Hf2SSe3 in P3m1
functional: PBE+D3(BJ)
remark: doubtful: the gap is so narrow that the bands may be inverted
hole mass (harmonic mean over directions): 0.263 m_e